Simulation summary

With DFT (r2SCAN), we obtain for Ti$_4$Fe$_2$As$_3$ (space group Amm2) a B$_0$ of 149 GPa.
With DFT (r2SCAN), we obtain for InZr$_5$S$_8$ (space group C2/m) a B$_0$ of 56 GPa.